Computed values

| crystal | system | functional | remark | core-level Ga 2p3/2 binding energy (from the vacuum level of the adsorbate-free surface, calibrated to one measured line) [eV] |
|---|---|---|---|---|
| a-InGaZnO4 (6.9 OH/nm²) | surface Ga atom (bonded to 3 O, and to Br of the adsorbate; 1.1 Å below the adsorbate-free surface's top heavy atom) beside reacted HBr (split into Br (on Ga) and H (on O)), adsorbed at an areal density of 0.86/nm² | r²SCAN ΔSCF on r²SCAN+rVV10 geometries | its lab check passed, but had no case like this; one small patch, and a learned potential made the glass; the surface is metastable, as it has a lower form; its calibration, in a metal, may not carry over; other products may be lower | 1122.45 |